crystal; space group; system; method; remark; ⁹¹Zr anisotropic hyperfine coupling constant b (A∥ = a + 2b) [MHz]
monoclinic ZrO2; P21/c; Sr on Zr's site next to Ta on Zr's site, charge -2, spin 1/2, about C1 symmetry, nucleus: Zr with 7 O at 1.99 to 2.32 Å, 3.92 Å from the atom with the most spin; DD-PBE0 on HSE06 geometries; "hardly checked against measurements for such a metal; the isotropic part lacks core polarization"; 1.27